Computed values

[r2SCAN] TcClF3 [P-4c2]: cell volume per atom = 19.4 Å^3/atom